First-principles data

Calculations on one La interstitial in carbon-doped oxide (SiCOH) with one in four bridges being CH2 (q = +3 e, Fermi level in mid-gap, arithmetic mean over the global-minimum sites of the cells) with r2SCAN+rVV10 on r2SCAN geometries (remark: not checked against measurements; the glass is a bond-switching model) yield a formation energy with μ_La = E(bulk La) of 1.65 eV and an E_sol vs. isolated La atom of -2.56 eV.
With transition-state theory on r2SCAN+rVV10, we obtain for the reaction O-[C3H9Si]* + Ta(NMe2)5 → O-Ta(NMe2)4* + [C3H9Si]NMe2 (Ta(NMe2)5 = pentakis(dimethylamido)tantalum) at a full inhibitor layer of (dimethylamino)trimethylsilane (bound by SiMe3(NMe2) + H* → SiC3H9* + C2H7N; 2.8 per nm²), less one molecule per cell, on a-SiO2 slab with 4.1 surface OH per nm² (A = 1.45 nm², P = 10 Pa) (remark: not checked against measurements; a higher saddle may lie on the way; one patch of a glass that a learned potential made; the slab has a lower form; with estimated vibrations) a log10 of the first-order pre-exponential factor for reaction of the adsorbed species in s⁻¹ at 250 °C of 11.3 and a base-10 logarithm of the unimolecular rate constant from the adsorbed state in s⁻¹ at 250 °C of -17.1.
Calculations on the dissociation of adsorbed CH3CH(CH2)NC(CH3)N into adsorbed CH3C(N)NCH(CH2)CH2 and H on the Al/Co-terminated CoAl(110) surface with optB88-vdW//rev-vdW-DF2 (remark: not checked against measurements) yield a ΔE_rxn (species adsorbed separately) of 0.12 eV.
With PBE0-D3(BJ)/SMD//B3LYP-D4, we obtain for HBr + W(O)2(OH)(OW(O)2(OH)) → W(O)2Br(OH) + W(O)2(OH)2 (in water) (1 M undissociated species in pure water, implicit solvent only) (remark: checked against only a few measurements) a ΔG_rxn at 25 °C of -7.5 kJ mol⁻¹.
With ωB97X-D3(BJ), we obtain for gaseous Hdmap⁺ (doublet, cation of: 1-dimethylamino-2-propanol) a shortest C–H bond distance of 1.096 Å, a maximum C–H bond length of 1.107 Å, a shortest C–C bond distance of 1.521 Å, a d_max(C–C bond) of 1.546 Å, a r(C–O) of 1.419 Å and a r(O–H) of 0.966 Å.
With r2SCAN+rVV10, we obtain for a neutral Y atom on Ga's site in GaN(0001)-(2×2):H with N adatoms (A = 1.05 nm² per surface cell) a Bader charge of the Y atom (in the top atomic layer (a covered site)) of 2.01 e, a Bader charge of the Y atom (in the top atomic layer (a site that bears an adatom)) of 2.08 e, a Bader charge of the Y atom (in the third atomic layer) of 2.03 e and a Bader charge of the Y atom (in the fifth atomic layer) of 1.99 e.
With LAK on r2SCAN geometries, we obtain for InGaZnO4 (R3m) containing 1.4×10²¹ cm⁻³ of Nb_Ga defects (11.1% of Ga sites) (crystalline, Ga and Zn in distinct layers, ordered neutral dopants, lattice constants fixed at pristine r2SCAN values, dopant site symmetry m, SOC neglected) (remark: the same calculation in HSE06 missed its lab check; another form is close in energy, and other methods may prefer it) a computed doped-minus-undoped band gap difference using the host-like band edges of 0.125 eV.
With PBE0-D3(BJ)//ωB97X-D3(BJ), we obtain for the gas-phase dissociative ionization e⁻ + GeH(OMe)3 → Ge(OMe)3⁺ + H + 2 e⁻ (remark: not checked against measurements) a minimum energy thermochemically required for the reaction at 0 K of 10.44 eV.
Calculations on vacancy-assisted Nb migration in Mo [No. 229] (on the Mo sublattice, in a pair with one Mo vacancy) with r²SCAN (remark: this method missed its lab check on differences between solutes) yield a Q with thermal equilibrium vacancies of 4.49 eV and an activation energy of diffusion at a fixed vacancy concentration of 1.38 eV.
With r2SCAN + harmonic transition-state theory, we obtain for normal Zn-O bond near the interface of a-Al2O3 on a-InGaZn4O7 (0.2 Å into the amorphous Al2O3 from interface 1, total charge 0, reaction: Zn-O + H2O → Zn-OH + H-O) (remark: one path at one site in one model; only H's modes are counted; no tunnelling; not checked against measurements) a hydrogen-to-deuterium isotope effect on the forward reaction rate at 125 °C of 1.3, a hydrogen-to-deuterium isotope effect on the forward reaction rate at 400 °C of 1.3, a reverse-rate isotope ratio, H over D, at T = 125 °C of 1.5 and a reverse-rate isotope ratio, H over D, at T = 400 °C of 1.5.
With ωB97M-V//ωB97X-D3(BJ), we obtain for gaseous SeCl(SH) (name: chloro(sulfanyl)selenium) a cation relaxation energy (E_relaxed − E_neutral geometry) of -0.37 eV and a ΔE for anion relaxation from the neutral equilibrium structure of -1.39 eV.
Calculations on an In atom (bonded to 6 O; 3.68 Å from the defect) at interstitial H (charge +1; as a hydroxyl; nearest metals Zn at 2.4 Å, In at 2.6 Å, Ga at 2.6 Å, In at 2.8 Å and In at 3.1 Å) in amorphous indium gallium zinc oxide with an atomic ratio of In:Ga:Zn = 5:1:3 with r²SCAN (remark: such values missed their lab check, which had only other elements; a learned potential made the glass; the sign means little, as η is near 1) yield a C_Q (e²qQ/h) of ¹¹⁵In of 118 MHz and a η (EFG) of 0.93.
With transition-state theory on HSE06-D3(BJ)//r2SCAN+rVV10 (no better than guessing on published processes), we obtain for the initial uptake of SiH4 with no inhibitor on bare Si0.5Ge0.5(100), with buckled dimers (p(2×2)) versus amorphous SiO2 with 4.1 OH per nm² (precursor at 10 Pa) (remark: r2SCAN+rVV10 missed its lab check on sticking probabilities; first steps on ideal surfaces, not a film's selectivity; one patch of a glass that a learned potential made; the limits are for a further step that takes 1 s or no time; the slab has a lower form; this approach missed its lab check on selectivity) a common logarithm of the uptake rate on the bare SiGe surface normalized to that on SiO2 (lower limit, 600 °C) of 6.0 and an upper limit of log10 S at 600 °C (S = uptake rate on bare SiGe divided by that on SiO2) of 7.6.
With r²SCAN, we obtain for a Zn atom (bonded to 4 O; to 5 O without the defect; 1.88 Å from the defect) at an O vacancy (charge 0; the missing O was bonded to 2 In and 2 Zn; nearest metals Zn at 1.5 Å, Zn at 1.9 Å, In at 1.9 Å, In at 2.4 Å and Ga at 3.5 Å) in InGaZnO4 (amorphous, quench rate = 270 K/ps) (remark: such values missed their lab check; a learned potential made the glass) a ⁶⁷Zn NQCC (C_Q) of 19.1 MHz and a η (EFG) of 0.11.
With r²SCAN, we obtain for LaNiP [No. 194] (relaxed using the r2SCAN functional) an average carrier speed at the Fermi level of 3.14 ×10⁵ m/s.
With r2SCAN + T-matrix and Boltzmann transport, we obtain for Pt on Mg's site in MgO [Fm-3m] (neutral, 2 unpaired electrons, 1e20 defects/cm³, 300 K, relaxation-time approximation) (remark: this method missed its lab check; leaves out scattering by the defect's spin or reorientation) a frequency below which phonons contribute 50% of κL of 7.2 THz and a phonon MFP at 50% thermal conductivity accumulation of 20 nm.
Calculations on BF3 adsorbed at the a-Si3N4 surface with 4.3 nm⁻² NH2 and 4.3 nm⁻² NH (adsorbed as the whole molecule, 0.86 per square nanometre) with r2SCAN+rVV10 (remark: one small patch, and a learned potential made the glass; the surface is metastable, as it has a lower form) yield a surface deformation energy of 0.31 eV, a deformation energy of the adsorbate of 1.50 eV, an interaction energy of the strained adsorbate and surface in the distortion/interaction analysis of -3.47 eV, a dispersion component of the adsorption energy from the nonlocal correlation functional of -0.23 eV, a zero-point vibrational energy difference upon adsorption of 0.02 eV and a maximum harmonic frequency of the adsorbate of 1161 cm-1.
Calculations on the gas-phase dissociative ionization e⁻ + WO2(NMe2) → WO2⁺ + NMe2 + 2 e⁻ with B2GP-PLYP-D3(BJ)//ωB97X-D3(BJ) (remark: not checked against measurements) yield a minimum energy thermochemically required for the reaction at 0 K of 13.03 eV.
With r2SCAN+rVV10, we obtain for the clean m-ZrO2(-111) surface with an adsorbed Cu_5 cluster (lowest in energy among the flat-lying isomers) a minimum Cu–Cu distance within the cluster of 2.28 Å, a min. distance to a surface oxygen atom of 1.90 Å, a total Bader charge of the cluster of 0.24 e, a cluster-projected net spin moment, Hirshfeld scheme of 0.6 μ_B and a cluster/support interaction energy with the isolated cluster kept at its adsorbed geometry (positive for attraction) of 4.84 eV.
Calculations on the reaction Si-C + HBr → Si-Br + H-C of one molecule with one Si-C bond in a-SiBCN containing 8 at.% H (Si28B24N54C8H10 cell) (one representative site, d(Si–C) = 1.96 Å, attacked Si bound to 3 N + 1 C, leaving C to 1 B + 3 Si, ∠Si–C–X = 80°, 108°, 134°) with PBE0-D3(BJ) on r2SCAN+rVV10 geometries (remark: the glass is a bond-switching model; this glass's gap and easiest reactions may be those of defects) yield a computed Eg (Γ point, unreacted cell without the molecule) of 4.09 eV.
With B3LYP-D4/C-PCM with no outer waters, we obtain for aqueous [Ga(NCS)(H2O)5]²⁺ (octahedral, singlet, ligand bound by 1 N; ligand, in any protonation state: thiocyanate) a Ga–N(ligand) distance of 1.912 Å, a shortest Ga–O(aqua) bond length of 2.021 Å and a Ga–H2O bond length (max) of 2.031 Å.
With r²SCAN, we obtain for a free-standing 0.7 nm thick (110) film of Ta [Im-3m] (3 atomic layers, with 6.5 Cl atoms/nm² adsorbed in an ordered layer on the top face, 300 K, current along [1-1-1]) (remark: not checked against measurements) a width-normalized ballistic conductance of 9.38 G₀/nm, an area-specific ballistic conductance G_bal/A of 1.04 ×10¹⁵ S/m², a bulk-normalized ballistic conductance per area of 0.607, a σ/σ_bulk (same constant τ) of 0.424 and a ballistic conductance relative to the clean film along the same crystal direction of 0.724.
Calculations on CH3CHCH2 on Ni-terminated δ-Ni2Si(100), indexed with b < a < c with r2SCAN+rVV10//rev-vdW-DF2 (remark: the same calculation in rev-vdW-DF2 missed its lab check) yield an adsorption energy (negative values indicate binding) of -1.55 eV and a ΔE_form (ref. CH4(g) and H2(g)) of 1.62 eV.
With r2SCAN + T-matrix and Boltzmann transport, we obtain for a Nb_{Ge} center in zincblende Ge0.5Si0.5 (ordered cell, 1 × 10²⁰ defects per cm³, each with charge -1 and 2 unpaired electrons, no phonon scattering by free carriers) (remark: this method missed its lab check on dopants that give free carriers; leaves out scattering by the defect's spin or reorientation; the real, disordered material conducts heat much less well) a LTC at room temperature with the defect modelled solely by its mass difference ΔM of 112 W m⁻¹ K⁻¹ and a lattice thermal conductivity κL at room temperature including only the force-constant perturbation of the defect of 51.5 W m⁻¹ K⁻¹.